With DD-RSH-CAM, we obtain for HgBrI [Cmc21] (at 1 GPa) an onset of strong absorption (10 per μm) of 4.222 eV, a reflectance at 589 nm of 14.44 %, a refractive index at 589 nm of 2.226, an extinction coefficient at 589 nm of 0.000, a refractive index at 193 nm of 2.848 and an extinction coefficient at 193 nm of 0.943.